Simulation summary

Compound, Symmetry, System, Theory, Electron band mass [m_e]
ordered Sn1.5Ge0.5SiN4, "Pm, No. 6", +2% [001] uniaxial strain, PBEsol+D3, 0.23
Cu2GaO4Sc, "P-3m1, No. 164", -, PBE, 0.44